{"formula": "Al2 Ni1", "sg": "P-3m1", "case": "neutral interstitial H atom (H_i), Ni-rich environment, 27 atoms per supercell", "xc": "RPBE", "remark": "doubtful: it includes the strain energy of another functional's geometry", "energy of formation [eV]": 0.6}
{"formula": "Fe2CoNi", "sg": "Imm2", "case": "(100) surface, 6.2 Å film", "xc": "r2SCAN", "work function Φ [eV]": 4.2}
{"formula": "Sb2SeTe2", "sg": "R3m", "xc": "optB88-vdW", "ΔE_f [eV atom⁻¹]": -0.2}
{"formula": "B4 Sc1 Ti1", "sg": "Immm", "xc": "PBE", "ΔE_f [eV atom⁻¹]": -0.9}
{"formula": "As1 Mn1 O8 Sb1 Sn1", "sg": "Cm", "xc": "PBE", "mean separation ⟨d⟩ between arsenic and its 4 closest neighbors [angstrom]": 1.740, "mean separation ⟨d⟩ between antimony and its 4 closest neighbors [angstrom]": 1.915}
{"formula": "Br2 I4 Pb2 Sn1", "sg": "P3m1", "case": "Te-for-Br substitution (Te_Br) (next to 3 Pb), 1-in-8 replacement", "xc": "PBE+D3(BJ)", "total magnetization of the cell [Bohr magnetons]": 0.999, "largest local spin magnetic moment μ_spin [Bohr magnetons]": 0.265}
{"formula": "B2 Co1 Fe1", "sg": "Pmn21", "xc": "MACE-MPA-0 (machine-learned potential)", "shear modulus (VRH average) [GPa]": 156.3, "aggregate Young's modulus Y (VRH) [GPa]": 390.8}
{"formula": "H3 Li2 Na1", "sg": "P-3m1", "case": "(10-10) face, 5.3-Å-thick slab", "xc": "PBEsol", "electron affinity χ [eV]": 2.1}
{"formula": "Be2 Se2 Te3 Zn3", "sg": "Cm", "case": "neutral Be vacancy (V_Be) (next to 1 Se and 3 Te), 30-atom supercell, elemental reference states", "xc": "WC", "remark": "doubtful: it includes the strain energy of another functional's geometry", "energy of formation [eV]": 2.4}
{"formula": "Mo1 Zn7", "sg": "Fm-3m", "xc": "PBEsol", "cell length a [angstrom]": 7.674}
{"formula": "Hg1 Pt3", "sg": "Pm-3m", "case": "(111) face, 6.9-Å-thick slab", "xc": "r2SCAN", "work function Φ [eV]": 5.2}
{"formula": "Co1 Fe1", "case": "(110)-oriented film, thickness ≈ 10 Å, Ag substituted for the outermost Fe", "xc": "r2SCAN", "work function Φ [eV]": 4.6}
{"formula": "Ga3AlAs3Sb", "sg": "Pmm2", "xc": "PET-OMat-S (machine-learned potential)", "shear modulus (VRH average) [GPa]": 36.06, "aggregate Young's modulus Y (VRH) [GPa]": 89.13}
{"formula": "Bi4 Br1 I3 O4", "sg": "Pm", "xc": "PBEsol", "ΔE_f [eV atom⁻¹]": -1.0}
{"formula": "Ca1 Mg1 Mn3 O8", "sg": "Cm", "xc": "TPSS", "net magnetic moment μ [Bohr magnetons per atom]": 0.7}
{"formula": "stannous oxide", "sg": "Pmn21", "case": "freestanding sheet, 4 monolayers", "xc": "revTPSS", "calculated minimum vertical band gap [eV]": 1.965, "experiment": "bulk SnO (P4/nmm): smallest direct gap 2.27 eV"}